Calculated properties

| crystal | symmetry | case | method | remark | result |
|---|---|---|---|---|---|
| hexagonal titanium niobium nitride TiNbN2(11-20) surface | P-6m2 | thickness t = 4.4 Å | r²SCAN | - | density of states within about 0.2 eV of the Fermi energy 0.531 states/eV per atom |
| calcium aluminum silicide CaAlSi | - | (11-20)-oriented film, roughly 10 angstroms thick, using the ordered phase's crystallographic axes, outermost calcium atoms replaced by barium | GGA-PBE | - | density of states within about 0.2 eV of the Fermi energy 0.433 states/eV per atom |
| tetragonal titanium ruthenium oxide TiRuO4(100) surface | P-421m | thickness t = 7.0 Å | r2SCAN+SOC | - | density of states within about 0.2 eV of the Fermi energy 0.700 states/eV per atom |
| cubic Li-Mg-Pt compound LiMg2Pt(110) surface | Fm-3m | thickness t = 4.5 Å | r²SCAN | - | density of states within about 0.2 eV of the Fermi energy 0.512 states/eV per atom |
| orthorhombic NiGe(001) surface | Pnma | thickness t = 11.7 Å | GGA-PBE | - | density of states within about 0.2 eV of the Fermi energy 0.485 states/eV per atom |
| WNi | P4/mmm | (110) surface, 11.3 Å film | GGA-PBEsol | doubtful | density of states within about 0.2 eV of the Fermi energy 0.921 states/eV per atom |
| ScGa | Pm-3m | (110) surface, 14.2 Å film | GGA-PBE | - | density of states within about 0.2 eV of the Fermi energy 0.682 states/eV per atom |
| CrCo2Al | Fm-3m | - | GGA-PBEsol | - | density of states within about 0.2 eV of the Fermi energy 0.964 states/eV per atom; average electron speed at the Fermi level 1.283 10⁵ m/s; spin polarization P close to the Fermi level 99.47 %; largest atomic spin magnetic moment 1.432 μB |